According to harmonic transition-state theory on r2SCAN+rVV10//rev-vdW-DF2, H loss from adsorbed SiH2I2 to give SiHI2* and H* on Ni/Si-terminated NiSi(111) with 7.8 atoms/nm² of predeposited Ni (in-plane cell area 1.16 nm²) (remark: the same calculation in rev-vdW-DF2 missed its lab check on clean surfaces' barriers; the path may rise further; only an estimate, as no saddle converged; further bonds break past the saddle) has a common logarithm of the reaction probability per molecule striking the surface from the gas at 300 °C of 0.0.
At the harmonic transition-state theory on r2SCAN+rVV10//rev-vdW-DF2 level, the reaction HCOOH* → COOH* + H* on Ru(0001) precovered with 1.3 hfac per nm² (1.59 nm² cell, hfac: hexafluoroacetylacetonate) (remark: the same calculation in rev-vdW-DF2 missed its lab check on clean surfaces' barriers; any barrier to entering the layer is left out) shows a log₁₀ of the reaction probability per gas-surface collision at 300 °C, without blocking by the layer of 0.0.
According to harmonic transition-state theory on rev-vdW-DF2, Mo(PF3)6* dissociation into Mo(PF3)5* and PF3* on I-precovered Mo(110) (3.4 I/nm²) (in-plane cell area 1.75 nm²) (remark: this method missed its lab check on clean surfaces' barriers; the barrier may be too high, as the path starts above the reactants' lowest state; only an estimate, as no saddle converged) has a log₁₀ of the reaction probability per gas-surface collision at 300 °C, without blocking by the layer of -13.3.
According to harmonic transition-state theory on optB88-vdW//rev-vdW-DF2, the reaction H2* → 2 H* on Si-terminated TaSi2(10-12) precovered with 15.7 H per nm² (in-plane cell area 1.53 nm²) (remark: the same calculation in rev-vdW-DF2 missed its lab check on clean surfaces' barriers; the layer has a lower arrangement that the search missed; the surface itself rearranges; counts from the reactant's rearranged layer; the search may have missed a lower arrangement of the layer; DFT didn't follow the whole path) has a log₁₀ of the reaction probability per gas-surface collision at 300 °C, without blocking by the layer of -11.1.
At the harmonic transition-state theory on RPBE//rev-vdW-DF2 level, the reaction WO2Cl2* → WOCl2* + O* on Si-terminated tetragonal WSi2(112) precovered with 12.1 O per nm² (1.24 nm² cell) (remark: the barrier may be far too high, as the path may not begin at the reactant's lowest pose; the surface itself rearranges; the layer rearranges into a higher form than its reference, and a lower one may exist; may include a further rebuilding of the surface; only an estimate, as no saddle converged; may be too fast, as any rise to the separated fragments isn't counted) shows a log₁₀ of the reaction probability per gas-surface collision at 300 °C, without blocking by the layer of -18.6.
At the harmonic transition-state theory on RPBE//rev-vdW-DF2 level, Ir(CH2CHCH2)(CO)3* dissociation into Ir(CO)3* and CH2CHCH2* on O-precovered Ir(111) (7.4 O/nm²) (in-plane cell area 1.61 nm²) (remark: the barrier may be far too high, as the path may not begin at the reactant's lowest pose; a lower path, on which other bonds change too, may exist; may be too fast, as any rise to the separated fragments isn't counted) shows a log₁₀ of the reaction probability per gas-surface collision at 300 °C, without blocking by the layer of -25.5.
According to harmonic transition-state theory on RPBE//rev-vdW-DF2, the reaction Rh(acac)(cod)* → Rh(acac)* + cod* on Rh(111) precovered with 0.6 acac per nm² (1.57 nm² cell, acac: acetylacetonate, cod: 1,5-cyclooctadiene) (remark: DFT didn't follow the whole path; may be too fast, as any rise to the separated fragments isn't counted) has a log₁₀ of the reaction probability per gas-surface collision at 300 °C, without blocking by the layer of -26.5.
At the harmonic transition-state theory on rev-vdW-DF2 level, the reaction Pt(CH3)2(CO)2* → Pt(CH3)(CO)2* + CH3* on Si-terminated PtSi(011) (axes b < a < c) precovered with 17.7 Pt per nm² (in-plane cell area 1.58 nm²) (remark: this method missed its lab check on clean surfaces' barriers; may be too fast, as any rise to the separated fragments isn't counted) shows a common logarithm of the reaction probability per molecule striking the surface from the gas at 300 °C of 0.0.